DFT results

ZnS [Cm, no. 8]
functional: DFT-r2SCAN
hole eff. mass (directional harmonic avg.): 0.432 m_0
lab value: ZnS (phase not stated): hole mass = 0.59 m_e

Ba2Co5Ge4 [C2/m]
functional: DFT-PBEsol
N(E) within ~0.4 eV of E_F: 0.844 states/eV per atom
spin polarisation near the Fermi level: -26.09 %
maximum spin magnetic moment on a single atom: 0.991 Bohr magnetons

Bi₂SSe₂ [Pnma, no. 62]
functional: SevenNet-l3i5 (machine-learned potential)
formation energy per atom: -0.35 eV atom⁻¹

HfMnF₆ [Fm3̄m, no. 225]
functional: DFT-HSE06
calculated maximum gap around the Fermi energy: 5.819 eV
calculated HOMO-LUMO gap: 5.819 eV
maximum spin magnetic moment on a single atom: 4.476 Bohr magnetons

GaTl₂YI₆ [R3, no. 146], point defect Hᵢ×, 30 atoms/cell
functional: DSH
calculated HOMO-LUMO gap: 1.856 eV
total magnetization of the cell: 1 Bohr magnetons
maximum spin magnetic moment on a single atom: 0.329 Bohr magnetons

Cu₃Ni₃Ti₂ [R32, no. 155], point defect Ni_Cu×, 32 atoms/cell
functional: DFT-r2SCAN
N(E) within ~0.4 eV of E_F: 0.484 states/eV per atom

RhIrTi [P2/c, no. 13]
functional: DFT-r2SCAN
volume: 14.4 Å³/atom

FeRaLiF₆ [P312, no. 149]
functional: DFT-HSE06
remark: doubtful
hole eff. mass (directional harmonic avg.): 4.502 m_0

CaSb [P6̄2m, no. 189], point defect Si_Sb (site 2 of 2), site fraction 1/18
functional: PET-OMAD-S (machine-learned potential)
remark: doubtful
ΔE_sub: 1.60 eV

CdMg2O3 [Cmc21]
functional: SCAN+rVV10
CBM effective mass: 0.32 m_0

BiCuCa(110) [F4̄3m, no. 216], thickness t = 7.0 Å
functional: DFT-HSE06
calculated bandgap energy: 0.70 eV

CdHg2STe2 [Imm2], (100) surface, 11.2 Å film
functional: DFT-PBEsol
E_vac − E_VBM: 5.03 eV